DFT results

Al2MgSiZn (I4mm), uniaxially strained by +2% along [110] | SevenNet-0 (machine-learned potential) | E(ε) − E(0): 1.221 meV/atom | σ (uniaxial, tension positive): 1.088 GPa
Al5As5InSb (Cm), uniaxially strained by +0.8% along [010] | PET-OMat-S (machine-learned potential) | E(ε) − E(0): 0.449 meV/atom | σ (uniaxial, tension positive): 0.702 GPa
FeSi (Pm-3m), +1.5% biaxial strain in the (111) plane, other dimensions held | GGA-PBEsol | E(ε) − E(0): 8.055 meV/atom | average in-plane stress (tensile positive): 8.039 GPa
AuNi6Pt (P4/mmm), under biaxial strain of -2.25% in the (001) plane | EAM (force field) | E(ε) − E(0): 7.403 meV/atom | average in-plane stress (tensile positive): -4.672 GPa
As2Ba2Cd (Ibam), +4.5% shear deformation between [001] and [010] | r²SCAN | E(ε) − E(0): 3.186 meV/atom | σ_shear: 0.689 GPa
Ni3Sn4 (C2/m), uniaxially strained by -3.6% along [100] | SevenNet-l3i5 (machine-learned potential) | E(ε) − E(0): 5.892 meV/atom | σ (uniaxial, tension positive): -2.889 GPa
K2PdHg2Cl8 (C2/m), +3% biaxial strain in the (100) plane | r²SCAN | E(ε) − E(0): 2.939 meV/atom | average in-plane stress (tensile positive): 0.689 GPa
KSrCO3F (P-6m2), -2% biaxial strain in the (0001) plane | GGA-PBEsol | E(ε) − E(0): 5.878 meV/atom | average in-plane stress (tensile positive): -2.760 GPa